DFT results

With optB88-vdW//rev-vdW-DF2, we obtain for BF2 adsorbed on Rh(211) (remark: the same calculation in rev-vdW-DF2 missed its lab check) an energy of formation from HF(g), BH3(g) and H2(g) of -3.75 eV. Calculations on V_O defect in the interface region of a-SiO2 on a-InGaZnO4, interface model 2 (site with 2 Ga, 1 In and 1 Zn neighbors in amorphous InGaZnO4, 6.4 Å away from interface 2, electron chemical potential at the a-InGaZnO4 VBM, with respect to O2 molecules) with HSE06 (remark: one site in one model; not checked against measurements) yield a formation energy (q = 0) of 4.30 eV.